GGA-PBE gives IrCaB (space group Cmce) a magnetization M of 0.00 Bohr magnetons per atom.
r2SCAN+rVV10 gives SnAs2Te3I2 (space group R-3m) a magnetization M of 0.00 Bohr magnetons per atom.